Task: estimate the r2SCAN+rVV10 result for GeCl4 adsorbed on Si0.5Ge0.5(100)-(2×1), with one Cl on each dimer atom (1.22 nm² cell) (remark: one random arrangement of the alloy).
Answer: min. d(Cl···Cl) between adsorbate and surface 3.54 Å